DFT results

KSr2Nb3O9 (space group P-3m1, No. 164) by r²SCAN -> interband ε2 (0.5 eV) 2.0, interband ε2 (0.75 eV) 0.49, interband ε2 (1 eV) 0.18, interband ε2 (1.25 eV) 0.08, interband ε2 (1.5 eV) 0.04, interband ε2 (2 eV) 0.02
MnPd7 (space group Fm-3m) by r²SCAN -> interband ε2 (3 eV) 11, interband ε2 (5 eV) 6.2